vdW-DF-cx predicts that Ga3GeS7Sb (space group P3m1) has a density of states within about 0.4 eV of the Fermi level of 0.113 states/eV per atom.
r²SCAN predicts that cementite-type PPd3 (ε_[010] = +1.6%, uniaxial) has a density of states within about 0.4 eV of the Fermi level of 0.363 states/eV per atom, an energy relative to the unstrained cell of 1.337 meV/atom and a uniaxial stress, positive in tension of 1.845 GPa.
r²SCAN gives Al3C5Ti3 (space group P6_3/mmc) (in the unit cell of Hf3Al3C5) a density of states within about 0.4 eV of the Fermi level of 0.143 states/eV per atom.
r²SCAN gives orthorhombic Ba2Cu3O7Y (+1% biaxial strain in (001), no Poisson relaxation) a density of states within about 0.4 eV of the Fermi level of 0.264 states/eV per atom, an energy relative to the unstrained cell of 3.023 meV/atom and a mean in-plane stress, positive in tension of 3.595 GPa.
RPBE predicts that Pb5Si6 (space group C2/c) (under an applied pressure of 6 GPa) has a density of states within about 0.4 eV of the Fermi level of 0.419 states/eV per atom.
GGA-PBEsol gives MoNbSi8W2 (space group Cmmm) ((100) plane strained biaxially by -3%) (remark: doubtful: the average over energy may be far from the value at the Fermi level itself, and can even change the other way) a density of states within about 0.4 eV of the Fermi level of 0.218 states/eV per atom.
r²SCAN+SOC gives Ge4WZr (space group P2) a density of states within about 0.4 eV of the Fermi level of 0.325 states/eV per atom.
WC predicts that Mn3NSn (space group R-3m) has a density of states within about 0.4 eV of the Fermi level of 0.745 states/eV per atom and a largest spin moment on one atom of 2.446 μB. Experiment gives Mn3NSn (T1 tetragonal (c/a > 1)) an ordered moment of 3.5 μB (for Mn, Mn(III) site, approximate, preliminary data, neutron diffraction).
r²SCAN+SOC predicts that Sb (space group P63/mmc) has a density of states within about 0.4 eV of the Fermi level of 0.620 states/eV per atom.
vdW-DF-cx predicts that Cd3O8Sn3Zn2 (space group P4mm) (under an applied pressure of 2 GPa) has a density of states within about 0.4 eV of the Fermi level of 0.221 states/eV per atom.
GGA-PBE predicts that HfTa3O8 (space group Immm) has a density of states within about 0.4 eV of the Fermi level of 0.423 states/eV per atom.
r²SCAN gives Al2AsN (space group Pm) a density of states within about 0.4 eV of the Fermi level of 0.060 states/eV per atom.